DFT results

When monoclinic P21/c HfO₂ (clamped to the polar phase's (001) plane at -1% biaxial strain, in its own lowest orientation) is calculated with RPA@r²SCAN on r²SCAN+rVV10 geometries (remark: not checked against measurements), the energy referenced to the polar Pca21 film is -34.5 meV per formula unit.

We ran r²SCAN+rVV10 on polar orthorhombic (Pca21) Hf₀.₅Zr₀.₅O₂ with Gd on 6.25% of the cation sites and compensating vacancies on 1.56% of the O sites (clamped to the polar phase's (111) plane at -3% biaxial strain, in its own lowest orientation, one quasi-random Hf15Zr15Gd2O63 cell) (remark: not checked against measurements) and found that its energy referenced to the polar Pca21 film is -1.1 meV per formula unit.